{"formula": "hexagonal SnIn₂P", "sg": "P6₃/mmc", "xc": "MACE-MPA-0 (machine-learned potential)", "lowest optical phonon at the zone centre (negative if imaginary) [cm⁻¹]": 27.96}
{"formula": "Sn5STe4", "sg": "R3m", "xc": "SevenNet-l3i5 (machine-learned potential)", "lowest optical phonon at the zone centre (negative if imaginary) [cm⁻¹]": 25.67}
{"formula": "tetragonal ZnCo₅Fe₂", "sg": "I4/mmm", "xc": "MACE-MPA-0 (machine-learned potential)", "lowest optical phonon at the zone centre (negative if imaginary) [cm⁻¹]": 115.6}
{"formula": "tetragonal Cu₂Ag₂Co", "sg": "I4/mmm", "xc": "DFT (LDA)", "lowest optical phonon at the zone centre (negative if imaginary) [cm⁻¹]": 89.30}
{"formula": "TaNb2CN2", "sg": "P3m1", "xc": "PET-OMat-S (machine-learned potential)", "lowest optical phonon at the zone centre (negative if imaginary) [cm⁻¹]": 129.0}
{"formula": "tetragonal C₈H₃₂N₄O₁₆P₄", "sg": "I4̄", "case": "under 2 GPa pressure", "xc": "rVV10", "lowest optical phonon at the zone centre (negative if imaginary) [cm⁻¹]": 56.48}
{"formula": "YTiVIr2", "sg": "I-4m2", "xc": "PET-OMAD-S (machine-learned potential)", "lowest optical phonon at the zone centre (negative if imaginary) [cm⁻¹]": 106.5}
{"formula": "nickeline (NiAs)", "sg": "P63/mmc", "case": "+3% biaxial strain in the (10-10) plane, other dimensions held", "xc": "DFT-r2SCAN", "lowest optical phonon at the zone centre (negative if imaginary) [cm⁻¹]": 91.69}